[r2SCAN+U] Li4Fe5Sb3O16 (Cm): Bader volume averaged over Li sites = 3.1 Å³, Bader volume averaged over Fe sites = 8.8 Å³, Bader volume averaged over Sb sites = 9.1 Å³, Bader volume averaged over O sites = 14.1 Å³
[r2SCAN+rVV10] CsCeSe2 (P63/mmc): Bader volume averaged over Cs sites = 38.7 Å³, Bader volume averaged over Ce sites = 21.8 Å³, Bader volume averaged over Se sites = 39.4 Å³
[r2SCAN+rVV10] hexagonal niobium telluride NbTe2 (P-6m2): Bader volume averaged over Nb sites = 16.0 Å³, Bader volume averaged over Te sites = 33.3 Å³
[r²SCAN] Ga8Ge (Fmmm): Bader volume averaged over Ga sites = 17.9 Å³, Bader volume averaged over Ge sites = 20.1 Å³
[r²SCAN] tetragonal La2Rh4GeAs3 (P-4m2): Bader volume averaged over La sites = 20.7 Å³, Bader volume averaged over Rh sites = 18.6 Å³, Bader volume averaged over Ge sites = 15.6 Å³, Bader volume averaged over As sites = 18.1 Å³
[r²SCAN] tetragonal Ir-Pd-Al compound IrPd4Al5 (P4/mmm): Bader volume averaged over Ir sites = 24.3 Å³, Bader volume averaged over Pd sites = 21.5 Å³, Bader volume averaged over Al sites = 6.0 Å³
[r²SCAN] orthorhombic titanium vanadium boride TiVB4 (Immm): Bader volume averaged over Ti sites = 8.0 Å³, Bader volume averaged over V sites = 8.3 Å³, Bader volume averaged over B sites = 8.1 Å³
[r²SCAN] tetragonal Ta-Pt-Al compound TaPtAl (I4mm): Bader volume averaged over Ta sites = 17.2 Å³, Bader volume averaged over Pt sites = 21.7 Å³, Bader volume averaged over Al sites = 7.6 Å³
[r²SCAN] rhombohedral La-Zn compound LaZn3 (R-3m): Bader volume averaged over La sites = 23.2 Å³, Bader volume averaged over Zn sites = 18.2 Å³
[r2SCAN+U] TlFePaO5 (P-1): Bader volume averaged over Tl sites = 23.6 Å³, Bader volume averaged over Fe sites = 9.9 Å³, Bader volume averaged over Pa sites = 15.8 Å³, Bader volume averaged over O sites = 15.7 Å³
[r²SCAN] tetragonal Ca-Pt-In compound CaPtIn5 (P4/mmm): Bader volume averaged over Ca sites = 14.1 Å³, Bader volume averaged over Pt sites = 25.6 Å³, Bader volume averaged over In sites = 25.3 Å³
[r²SCAN] tetragonal W-Mo-Cr compound WMo6Cr (P4/mmm): Bader volume averaged over W sites = 16.6 Å³, Bader volume averaged over Mo sites = 15.6 Å³, Bader volume averaged over Cr sites = 12.0 Å³
[r²SCAN] monoclinic lithium lead rhodium oxide Li2PbRh2O6 (C2/m): Bader volume averaged over Li sites = 3.3 Å³, Bader volume averaged over Pb sites = 15.3 Å³, Bader volume averaged over Rh sites = 12.1 Å³, Bader volume averaged over O sites = 13.7 Å³
[r²SCAN] trigonal La2O2Se (P-3m1): Bader volume averaged over La sites = 19.9 Å³, Bader volume averaged over O sites = 15.6 Å³, Bader volume averaged over Se sites = 33.0 Å³
[r2SCAN+rVV10] orthorhombic cesium potassium platinum oxide CsK2PtO2 (Pnnm): Bader volume averaged over Cs sites = 35.0 Å³, Bader volume averaged over K sites = 19.7 Å³, Bader volume averaged over Pt sites = 33.2 Å³, Bader volume averaged over O sites = 16.9 Å³
[r²SCAN] CrCoIr3 (P-1): Bader volume averaged over Cr sites = 9.1 Å³, Bader volume averaged over Co sites = 9.9 Å³, Bader volume averaged over Ir sites = 15.8 Å³
[r2SCAN+rVV10] Nb5Se8 (C2/m): Bader volume averaged over Nb sites = 14.5 Å³, Bader volume averaged over Se sites = 24.7 Å³
[r²SCAN] cubic holmium tin oxide Ho2Sn2O7 (Fd-3m): Bader volume averaged over Ho sites = 13.1 Å³, Bader volume averaged over Sn sites = 9.9 Å³, Bader volume averaged over O sites = 13.2 Å³
[r²SCAN] orthorhombic yttrium chromium oxide Y2Cr3O12 (Pba2): Bader volume averaged over Y sites = 12.6 Å³, Bader volume averaged over Cr sites = 7.2 Å³, Bader volume averaged over O sites = 16.7 Å³
[r²SCAN] orthorhombic cesium lithium americium oxide CsLiAmO3 (Cmcm): Bader volume averaged over Cs sites = 33.7 Å³, Bader volume averaged over Li sites = 2.9 Å³, Bader volume averaged over Am sites = 16.7 Å³, Bader volume averaged over O sites = 16.5 Å³
[r²SCAN] Pd6S (P-31c): Bader volume averaged over Pd sites = 15.9 Å³, Bader volume averaged over S sites = 11.9 Å³
[r²SCAN] tetragonal barium indium nitride Ba4In2N (I41/amd): Bader volume averaged over Ba sites = 30.6 Å³, Bader volume averaged over In sites = 50.3 Å³, Bader volume averaged over N sites = 19.4 Å³
[r²SCAN] tetragonal yttrium ruthenium silicide YRuSi3 (I4mm): Bader volume averaged over Y sites = 15.0 Å³, Bader volume averaged over Ru sites = 22.1 Å³, Bader volume averaged over Si sites = 15.9 Å³
[r2SCAN+U] orthorhombic rubidium manganese zirconium fluoride RbMnZrF7 (Cmcm): Bader volume averaged over Rb sites = 25.8 Å³, Bader volume averaged over Mn sites = 9.7 Å³, Bader volume averaged over Zr sites = 9.5 Å³, Bader volume averaged over F sites = 15.0 Å³